With r²SCAN, we obtain for lanthanum silver silicide (La$_2$AgSi$_3$) (space group Fmmm) a 5d orbital population per La atom (occupied states) of 2.2, a normalized first moment of the occupied La 5d projected density of states about E$_F$ of -2.25 eV, a 4f orbital population per La atom (occupied states) of 0.1, a normalized first moment of the occupied La 4f projected density of states about E$_F$ of -2.07 eV, a 4d orbital population per Ag atom (occupied states) of 9.7 and a normalized first moment of the occupied Ag 4d projected density of states about E$_F$ of -5.89 eV.

Calculations on Sc4OsCu2Ga (space group R-3m) with r²SCAN yield a 3d orbital population per Sc atom (occupied states) of 1.9, a normalized first moment of the occupied Sc 3d projected density of states about E$_F$ of -2.06 eV, a 5d orbital population per Os atom (occupied states) of 7.3, a normalized first moment of the occupied Os 5d projected density of states about E$_F$ of -2.16 eV, a 3d orbital population per Cu atom (occupied states) of 9.7 and a normalized first moment of the occupied Cu 3d projected density of states about E$_F$ of -3.23 eV.

Calculations on Ti$_2$MoCo intermetallic (space group P4/mmm) with r²SCAN yield a 3d orbital population per Ti atom (occupied states) of 2.9, a normalized first moment of the occupied Ti 3d projected density of states about E$_F$ of -1.82 eV, a 4d orbital population per Mo atom (occupied states) of 5.5, a normalized first moment of the occupied Mo 4d projected density of states about E$_F$ of -1.89 eV, a 3d orbital population per Co atom (occupied states) of 7.8 and a normalized first moment of the occupied Co 3d projected density of states about E$_F$ of -2.24 eV.

With r²SCAN, we obtain for Ce2In (space group P63/mmc) a 5d orbital population per Ce atom (occupied states) of 2.2, a normalized first moment of the occupied Ce 5d projected density of states about E$_F$ of -1.29 eV, a 4f orbital population per Ce atom (occupied states) of 1.1, a normalized first moment of the occupied Ce 4f projected density of states about E$_F$ of -0.43 eV, a 5s orbital population per In atom (occupied states) of 1.1 and a normalized first moment of the occupied In 5s projected density of states about E$_F$ of -5.20 eV.